Simulation summary

Task: estimate the r²SCAN+rVV10 result for a ferroelectric Pca2_1 Hf$_{0.5}$Zr$_{0.5}$O$_{2}$(111) film sandwiched between Ru(0001) electrodes under short-circuit conditions (6 cation planes thick, ordered alloy, hcp Ru strained to fit the film, abrupt single-domain model, polarization counted from cubic fluorite, with 1/4 O added for each outermost cation at its top interface) (remark: not checked against measurements; such voltages were far off in lab checks, mostly with the wrong sign).
Answer: built-in voltage V$_{bi}$ (top minus bottom electron barrier, D = 0) -0.01 V

Task: estimate the TASK on r²SCAN+rVV10 geometries result for a ferroelectric Pca2_1 Hf$_{0.5}$Zr$_{0.5}$O$_{2}$(001) film sandwiched between Mo(110) electrodes under short-circuit conditions (8 cation planes thick, ordered alloy, bcc Mo strained to fit the film, single domain, polarization counted from cubic fluorite, with Si in place of all the outermost cations at its top interface) (remark: not checked against measurements; an interface reacted; such voltages were far off in lab checks, mostly with the wrong sign).
Answer: built-in voltage V$_{bi}$ (top minus bottom electron barrier, D = 0) -0.40 V

Q: What does TASK on r²SCAN+rVV10 geometries give for a ferroelectric Pca2_1 Hf$_{0.5}$Zr$_{0.5}$O$_{2}$(001) film sandwiched between W(110) electrodes under short-circuit conditions (8 cation planes thick, ordered alloy, bcc W strained to fit the film, abrupt single-domain model, polarization counted from cubic fluorite, with Ta in place of all the outermost cations and 1/2 O added for each outermost cation at its top interface) (remark: not checked against measurements; such voltages were far off in lab checks, mostly with the wrong sign)?
A: The built-in voltage V$_{bi}$ (top minus bottom electron barrier, D = 0) is -0.19 V.

Q: What does r²SCAN+rVV10 give for the Pt(111)/w-Al$_{0.67}$Sc$_{0.33}$N(0001)/Pt(111) capacitor in short circuit (8 cation planes thick, ordered alloy with zigzag chains of the rarer cation, fcc Pt strained to fit the film, abrupt single-domain model, with 2/3 N added for each outermost cation at its top interface) (remark: not checked against measurements; an electrode reconstructed; such voltages were far off in lab checks, mostly with the wrong sign)?
A: The built-in voltage V$_{bi}$ (top minus bottom electron barrier, D = 0) is 0.30 V.

Task: estimate the LDA on r²SCAN+rVV10 geometries result for the short-circuited TiN(111)/Pca2_1-Hf$_{0.5}$Zr$_{0.5}$O$_{2}$(001)/TiN(111) heterostructure with each electrode terminated by its Ti plane (8 cation planes thick, ordered alloy, rock-salt TiN strained to fit the film, abrupt single-domain model, polarization counted from cubic fluorite, with 1/6 O added for each outermost cation at its top interface) (remark: not checked against measurements; sensitive to spin; such voltages were far off in lab checks, mostly with the wrong sign).
Answer: built-in voltage V$_{bi}$ (top minus bottom electron barrier, D = 0) 0.11 V